Computed values

1. Sb_Si at the B-type NiSi2/Si(111) interface, areal density 0.49 × 10¹⁴ cm⁻²: DFT (r2SCAN) (remark: a nearly equal site gives another shift; an idealized interface; this method failed its lab check) n-SBH shift relative to the undoped interface -0.06 eV